According to r2SCAN ΔSCF on r2SCAN+rVV10 geometries, a surface W atom (bonded to 10 W, and to 3 C of the adsorbate; 0.1 Å above the adsorbate-free surface's top heavy atom) beside intact adsorbed aniline on bare (110)-oriented tungsten surface (θ = 0.88 nm⁻²) (remark: its lab check passed, but had no case like this) has a core-level W 4f7/2 binding energy (from the Fermi level, calibrated to one measured line) of 31.20 eV, a core-level W 4f7/2 binding-energy shift (relative to the substrate's own line) of -0.19 eV, an initial-state part of the W 4f7/2 shift (relative to the substrate's own line) of -0.12 eV and a final-state (screening) part of the W 4f7/2 shift (relative to the substrate's own line) of -0.07 eV.